Calculated properties

According to DFT-PBEsol, a film, in (100) orientation, of Cu$_2$AgMg (film thickness ca. 10 Å, Miller indices {110} in the underlying tetragonal lattice, In substitution at the outermost Ag positions) has an avg. NN distance r$_{NN}$ of 2.643 angstrom, a geometric thickness (center to center of the outermost atoms) of 8.321 angstrom and a nearest-neighbor distance between a substituted site and the rest of the film of 2.710 angstrom.
According to DFT (r2SCAN), the Ta$_3$Se$_4$ (11-20) surface [P6$_3$/m] (10.0 Å thick) has an avg. NN distance r$_{NN}$ of 2.530 angstrom, a vertical distance between the film's topmost and bottommost nuclei of 10.65 angstrom and a min. internuclear distance of 2.356 angstrom.